compound; functional; shortest bond from adsorbate C to surface Co [Å]; longest C-N bond length within the adsorbate [Å]; C-O bond length within the adsorbate [Å]
CNCO adsorbed on the Co (0001) facet; rev-vdW-DF2; 1.88; 1.34; 1.18